{"formula": "cubic Ni3 Si1", "sg": "Pm-3m", "case": "Si antisite on the Ni site", "xc": "RPBE + dilute-defect thermodynamics with r2SCAN vibrations", "remark": "not checked against measurements; uses lower magnetic states in which it wasn't relaxed", "log10 of the equilibrium concentration per lattice site at 400 °C (stoichiometric crystal)": -7.3, "log10 of the equilibrium concentration per lattice site at 400 °C (0.2 at.% excess Ni)": -11.9, "log10 of the equilibrium concentration per lattice site at 400 °C (0.2 at.% excess Si)": -2.7}
{"formula": "TiSi", "sg": "Pnma", "case": "Ti vacancy", "xc": "RPBE + dilute-defect thermodynamics with r2SCAN vibrations", "remark": "the same calculation in r2SCAN missed its lab check on diffusion in compounds", "log10 of the equilibrium concentration per lattice site at 400 °C (stoichiometric crystal)": -14.7, "log10 of the equilibrium concentration per lattice site at 400 °C (0.2 at.% excess Si)": -5.2, "log10 of the equilibrium concentration per lattice site at 400 °C (0.2 at.% excess Ti)": -24.5}
{"formula": "AuAl", "sg": "P21/m", "case": "Au vacancy, site of multiplicity 2 and symmetry m, lowest such form found, cell with β = 92°", "xc": "RPBE + dilute-defect thermodynamics with r2SCAN vibrations", "remark": "the same calculation in r2SCAN missed its lab check on diffusion in compounds", "log10 of the equilibrium concentration per lattice site at 400 °C (stoichiometric crystal)": -5.3, "log10 of the equilibrium concentration per lattice site at 400 °C (0.2 at.% excess Al)": -4.0, "log10 of the equilibrium concentration per lattice site at 400 °C (0.2 at.% excess Au)": -7.3}
{"formula": "tetragonal Mo5 Si3", "sg": "I4/mcm", "case": "Mo monovacancy, 4-fold Wyckoff position with -42m site symmetry", "xc": "PBEsol + dilute-defect thermodynamics with r2SCAN vibrations", "remark": "the same calculation in r2SCAN missed its lab check on diffusion in compounds", "log10 of the equilibrium concentration per lattice site at 400 °C (stoichiometric crystal)": -9.4, "log10 of the equilibrium concentration per lattice site at 400 °C (0.2 at.% excess Mo)": -11.8, "log10 of the equilibrium concentration per lattice site at 400 °C (0.2 at.% excess Si)": -7.0}
{"formula": "cubic Co1 Si2", "sg": "Fm-3m", "case": "Si self-interstitial, most stable open-site configuration found, dumbbells excluded", "xc": "r2SCAN + dilute-defect thermodynamics with r2SCAN vibrations", "remark": "not checked against measurements; the vibrations may not be converged with the k-points", "log10 of the equilibrium concentration per lattice site at 400 °C (stoichiometric crystal)": -20.1, "log10 of the equilibrium concentration per lattice site at 400 °C (0.2 at.% excess Co)": -22.1, "log10 of the equilibrium concentration per lattice site at 400 °C (0.2 at.% excess Si)": -18.8}
{"formula": "tetragonal Al3 Ta1", "sg": "I4/mmm", "case": "Al antisite on the Ta site, Al3Ti-type structure", "xc": "r2SCAN + dilute-defect thermodynamics with r2SCAN vibrations", "remark": "not checked against measurements", "log10 of the equilibrium concentration per lattice site at 400 °C (stoichiometric crystal)": -16.8, "log10 of the equilibrium concentration per lattice site at 400 °C (0.2 at.% excess Al)": -6.9, "log10 of the equilibrium concentration per lattice site at 400 °C (0.2 at.% excess Ta)": -24.2}
{"formula": "orthorhombic Hf1 Si1", "sg": "Pnma", "case": "Si self-interstitial, most stable open-site configuration found, dumbbells excluded", "xc": "PBEsol + dilute-defect thermodynamics with r2SCAN vibrations", "remark": "not checked against measurements", "log10 of the equilibrium concentration per lattice site at 400 °C (stoichiometric crystal)": -31.4, "log10 of the equilibrium concentration per lattice site at 400 °C (0.2 at.% excess Hf)": -46.1, "log10 of the equilibrium concentration per lattice site at 400 °C (0.2 at.% excess Si)": -22.6}
{"formula": "orthorhombic Al3 Ni5", "sg": "Cmmm", "case": "Al monovacancy, mmm site, 2 equivalent positions per conventional cell, b axis longer than a", "xc": "r2SCAN + dilute-defect thermodynamics with r2SCAN vibrations", "remark": "this method missed its lab check on diffusion in compounds", "log10 of the equilibrium concentration per lattice site at 400 °C (stoichiometric crystal)": -11.9, "log10 of the equilibrium concentration per lattice site at 400 °C (0.2 at.% excess Al)": -12.6, "log10 of the equilibrium concentration per lattice site at 400 °C (0.2 at.% excess Ni)": -11.1}
{"formula": "Al3Y", "sg": "P63/mmc", "case": "interstitial Al, in an open site, not as a dumbbell, lowest such form found", "xc": "r2SCAN + dilute-defect thermodynamics with r2SCAN vibrations", "remark": "not checked against measurements", "log10 of the equilibrium concentration per lattice site at 400 °C (stoichiometric crystal)": -22.2, "log10 of the equilibrium concentration per lattice site at 400 °C (0.2 at.% excess Al)": -20.0, "log10 of the equilibrium concentration per lattice site at 400 °C (0.2 at.% excess Y)": -26.5}
{"formula": "tetragonal La1 Si2", "sg": "I41/amd", "case": "Si antisite on the La site", "xc": "RPBE + dilute-defect thermodynamics with r2SCAN vibrations", "remark": "not checked against measurements", "log10 of the equilibrium concentration per lattice site at 400 °C (stoichiometric crystal)": -7.8, "log10 of the equilibrium concentration per lattice site at 400 °C (0.2 at.% excess La)": -17.8, "log10 of the equilibrium concentration per lattice site at 400 °C (0.2 at.% excess Si)": -3.1}
{"formula": "orthorhombic Rh1 Si1", "sg": "Pnma", "case": "Si monovacancy", "xc": "r2SCAN + dilute-defect thermodynamics with r2SCAN vibrations", "remark": "this method missed its lab check on diffusion in compounds", "log10 of the equilibrium concentration per lattice site at 400 °C (stoichiometric crystal)": -15.6, "log10 of the equilibrium concentration per lattice site at 400 °C (0.2 at.% excess Rh)": -5.8, "log10 of the equilibrium concentration per lattice site at 400 °C (0.2 at.% excess Si)": -24.5}
{"formula": "RhAl", "sg": "Pm-3m", "case": "interstitial Rh, Rh-Rh dumbbell on Rh's site, oriented about ⟨101⟩", "xc": "r2SCAN + dilute-defect thermodynamics with r2SCAN vibrations", "remark": "not checked against measurements", "log10 of the equilibrium concentration per lattice site at 400 °C (stoichiometric crystal)": -50.0, "log10 of the equilibrium concentration per lattice site at 400 °C (0.2 at.% excess Al)": -55.3, "log10 of the equilibrium concentration per lattice site at 400 °C (0.2 at.% excess Rh)": -44.7}
{"formula": "CuAl2", "sg": "I4/mcm", "case": "Cu vacancy", "xc": "PBEsol + dilute-defect thermodynamics with r2SCAN vibrations", "remark": "the same calculation in r2SCAN missed its lab check on diffusion in compounds", "log10 of the equilibrium concentration per lattice site at 400 °C (stoichiometric crystal)": -5.6, "log10 of the equilibrium concentration per lattice site at 400 °C (0.2 at.% excess Al)": -4.2, "log10 of the equilibrium concentration per lattice site at 400 °C (0.2 at.% excess Cu)": -6.9}
{"formula": "cubic Co1 Si1", "sg": "P213", "case": "antisite–interstitial pair (Si_Co + Co_i), energetically most favorable configuration among those sampled", "xc": "r2SCAN + dilute-defect thermodynamics with r2SCAN vibrations", "remark": "not checked against measurements; the vibrations' electronic state is unsure", "log10 of the equilibrium concentration per lattice site at 400 °C (stoichiometric crystal)": -43.8, "log10 of the equilibrium concentration per lattice site at 400 °C (0.2 at.% excess Co)": -46.5, "log10 of the equilibrium concentration per lattice site at 400 °C (0.2 at.% excess Si)": -38.5}
{"formula": "hexagonal Al3 Zr4", "sg": "P6/mmm", "case": "Al antisite on the Zr site, site symmetry 6mm, multiplicity 2", "xc": "r2SCAN + dilute-defect thermodynamics with r2SCAN vibrations", "remark": "not checked against measurements; uses lower magnetic states in which it wasn't relaxed", "log10 of the equilibrium concentration per lattice site at 400 °C (stoichiometric crystal)": -11.7, "log10 of the equilibrium concentration per lattice site at 400 °C (0.2 at.% excess Al)": -3.4, "log10 of the equilibrium concentration per lattice site at 400 °C (0.2 at.% excess Zr)": -19.9}
{"formula": "cubic Al2 Sc1", "sg": "Fd-3m", "case": "Al self-interstitial, Al-Al dumbbell on the Al site, approximately along ⟨01-1⟩", "xc": "r2SCAN + dilute-defect thermodynamics with r2SCAN vibrations", "remark": "not checked against measurements", "log10 of the equilibrium concentration per lattice site at 400 °C (stoichiometric crystal)": -27.7, "log10 of the equilibrium concentration per lattice site at 400 °C (0.2 at.% excess Al)": -25.0, "log10 of the equilibrium concentration per lattice site at 400 °C (0.2 at.% excess Sc)": -30.5}
{"formula": "Zr2Si", "sg": "I4/mcm", "case": "Zr on Si's site", "xc": "PBEsol + dilute-defect thermodynamics with r2SCAN vibrations", "remark": "not checked against measurements", "log10 of the equilibrium concentration per lattice site at 400 °C (stoichiometric crystal)": -20.3, "log10 of the equilibrium concentration per lattice site at 400 °C (0.2 at.% excess Si)": -35.2, "log10 of the equilibrium concentration per lattice site at 400 °C (0.2 at.% excess Zr)": -2.7}
{"formula": "tetragonal Al4 Ca1", "sg": "I4/mmm", "case": "Ca monovacancy", "xc": "r2SCAN + dilute-defect thermodynamics with r2SCAN vibrations", "remark": "this method missed its lab check on diffusion in compounds", "log10 of the equilibrium concentration per lattice site at 400 °C (stoichiometric crystal)": -6.5, "log10 of the equilibrium concentration per lattice site at 400 °C (0.2 at.% excess Al)": -3.2, "log10 of the equilibrium concentration per lattice site at 400 °C (0.2 at.% excess Ca)": -19.5}
{"formula": "orthorhombic Al1 Cu3", "sg": "Pmmn", "case": "Al monovacancy, in the setting with a < b", "xc": "PBEsol + dilute-defect thermodynamics with r2SCAN vibrations", "remark": "the same calculation in r2SCAN missed its lab check on diffusion in compounds", "log10 of the equilibrium concentration per lattice site at 400 °C (stoichiometric crystal)": -12.1, "log10 of the equilibrium concentration per lattice site at 400 °C (0.2 at.% excess Al)": -12.5, "log10 of the equilibrium concentration per lattice site at 400 °C (0.2 at.% excess Cu)": -11.7}
{"formula": "tetragonal Al1 Re2", "sg": "I4/mmm", "case": "Al self-interstitial, mixed Al-Re split interstitial at Re site, most stable configuration found", "xc": "RPBE + dilute-defect thermodynamics with r2SCAN vibrations", "remark": "not checked against measurements", "log10 of the equilibrium concentration per lattice site at 400 °C (stoichiometric crystal)": -51.0, "log10 of the equilibrium concentration per lattice site at 400 °C (0.2 at.% excess Al)": -46.5, "log10 of the equilibrium concentration per lattice site at 400 °C (0.2 at.% excess Re)": -55.6}
{"formula": "cubic Al1 Zr3", "sg": "Pm-3m", "case": "Zr monovacancy", "xc": "PBEsol + dilute-defect thermodynamics with r2SCAN vibrations", "remark": "the same calculation in r2SCAN missed its lab check on diffusion in compounds", "log10 of the equilibrium concentration per lattice site at 400 °C (stoichiometric crystal)": -15.4, "log10 of the equilibrium concentration per lattice site at 400 °C (0.2 at.% excess Al)": -14.7, "log10 of the equilibrium concentration per lattice site at 400 °C (0.2 at.% excess Zr)": -16.2}
{"formula": "orthorhombic Rh2 Si1", "sg": "Pnma", "case": "Si self-interstitial, mixed Si-Rh split interstitial at Rh site, most stable configuration found", "xc": "PBEsol + dilute-defect thermodynamics with r2SCAN vibrations", "remark": "not checked against measurements", "log10 of the equilibrium concentration per lattice site at 400 °C (stoichiometric crystal)": -26.9, "log10 of the equilibrium concentration per lattice site at 400 °C (0.2 at.% excess Rh)": -32.8, "log10 of the equilibrium concentration per lattice site at 400 °C (0.2 at.% excess Si)": -17.2}
{"formula": "orthorhombic Al3 Ni1", "sg": "Pnma", "case": "Al monovacancy, site with 8 equivalent positions in the cell and 1 symmetry", "xc": "PBEsol + dilute-defect thermodynamics with r2SCAN vibrations", "remark": "the same calculation in r2SCAN missed its lab check on diffusion in compounds", "log10 of the equilibrium concentration per lattice site at 400 °C (stoichiometric crystal)": -11.2, "log10 of the equilibrium concentration per lattice site at 400 °C (0.2 at.% excess Al)": -12.7, "log10 of the equilibrium concentration per lattice site at 400 °C (0.2 at.% excess Ni)": -10.0}
{"formula": "tetragonal Al3 Hf1", "sg": "I4/mmm", "case": "Al antisite on the Hf site, Al3Ti-type structure", "xc": "r2SCAN + dilute-defect thermodynamics with r2SCAN vibrations", "remark": "not checked against measurements", "log10 of the equilibrium concentration per lattice site at 400 °C (stoichiometric crystal)": -15.8, "log10 of the equilibrium concentration per lattice site at 400 °C (0.2 at.% excess Al)": -2.7, "log10 of the equilibrium concentration per lattice site at 400 °C (0.2 at.% excess Hf)": -21.1}
{"formula": "cubic Al1 Pt1", "sg": "P213", "case": "Pt self-interstitial, most stable open-site configuration found, dumbbells excluded", "xc": "RPBE + dilute-defect thermodynamics with r2SCAN vibrations", "remark": "not checked against measurements", "log10 of the equilibrium concentration per lattice site at 400 °C (stoichiometric crystal)": -24.4, "log10 of the equilibrium concentration per lattice site at 400 °C (0.2 at.% excess Al)": -30.1, "log10 of the equilibrium concentration per lattice site at 400 °C (0.2 at.% excess Pt)": -20.6}
{"formula": "cubic Al1 Os1", "sg": "Pm-3m", "case": "Os monovacancy", "xc": "PBEsol + dilute-defect thermodynamics with r2SCAN vibrations", "remark": "the same calculation in r2SCAN missed its lab check on diffusion in compounds; uses lower magnetic states in which it wasn't relaxed", "log10 of the equilibrium concentration per lattice site at 400 °C (stoichiometric crystal)": -10.6, "log10 of the equilibrium concentration per lattice site at 400 °C (0.2 at.% excess Al)": -8.4, "log10 of the equilibrium concentration per lattice site at 400 °C (0.2 at.% excess Os)": -12.9}
{"formula": "cubic Al3 Li1", "sg": "Pm-3m", "case": "Li self-interstitial, Li-Li dumbbell on the Li site, approximately along ⟨001⟩", "xc": "RPBE + dilute-defect thermodynamics with r2SCAN vibrations", "remark": "not checked against measurements", "log10 of the equilibrium concentration per lattice site at 400 °C (stoichiometric crystal)": -13.1, "log10 of the equilibrium concentration per lattice site at 400 °C (0.2 at.% excess Al)": -13.2, "log10 of the equilibrium concentration per lattice site at 400 °C (0.2 at.% excess Li)": -13.1}
{"formula": "tetragonal Hf2 Si1", "sg": "I4/mcm", "case": "Hf self-interstitial, most stable open-site configuration found, dumbbells excluded", "xc": "PBEsol + dilute-defect thermodynamics with r2SCAN vibrations", "remark": "not checked against measurements", "log10 of the equilibrium concentration per lattice site at 400 °C (stoichiometric crystal)": -49.2, "log10 of the equilibrium concentration per lattice site at 400 °C (0.2 at.% excess Hf)": -42.3, "log10 of the equilibrium concentration per lattice site at 400 °C (0.2 at.% excess Si)": -54.5}
{"formula": "Al8Mo3", "sg": "C2/m", "case": "Mo on Al's site, site of multiplicity 4 and symmetry m, lowest such form found, cell with β = 101°", "xc": "PBEsol + dilute-defect thermodynamics with r2SCAN vibrations", "remark": "not checked against measurements", "log10 of the equilibrium concentration per lattice site at 400 °C (stoichiometric crystal)": -12.0, "log10 of the equilibrium concentration per lattice site at 400 °C (0.2 at.% excess Al)": -21.8, "log10 of the equilibrium concentration per lattice site at 400 °C (0.2 at.% excess Mo)": -2.7}
{"formula": "Al3Zr", "sg": "I4/mmm", "case": "Al vacancy, site of multiplicity 4 and symmetry 4mm, D023 structure", "xc": "RPBE + dilute-defect thermodynamics with r2SCAN vibrations", "remark": "the same calculation in r2SCAN missed its lab check on diffusion in compounds", "log10 of the equilibrium concentration per lattice site at 400 °C (stoichiometric crystal)": -10.7, "log10 of the equilibrium concentration per lattice site at 400 °C (0.2 at.% excess Al)": -13.1, "log10 of the equilibrium concentration per lattice site at 400 °C (0.2 at.% excess Zr)": -8.7}
{"formula": "Al5Mo", "sg": "R-3c", "case": "Mo vacancy", "xc": "PBEsol + dilute-defect thermodynamics with r2SCAN vibrations", "remark": "the same calculation in r2SCAN missed its lab check on diffusion in compounds", "log10 of the equilibrium concentration per lattice site at 400 °C (stoichiometric crystal)": -9.4, "log10 of the equilibrium concentration per lattice site at 400 °C (0.2 at.% excess Al)": -5.8, "log10 of the equilibrium concentration per lattice site at 400 °C (0.2 at.% excess Mo)": -19.4}
{"formula": "cubic Al1 Mo3", "sg": "Pm-3n", "case": "Mo antisite on the Al site", "xc": "r2SCAN + dilute-defect thermodynamics with r2SCAN vibrations", "remark": "not checked against measurements", "log10 of the equilibrium concentration per lattice site at 400 °C (stoichiometric crystal)": -9.4, "log10 of the equilibrium concentration per lattice site at 400 °C (0.2 at.% excess Al)": -16.0, "log10 of the equilibrium concentration per lattice site at 400 °C (0.2 at.% excess Mo)": -2.7}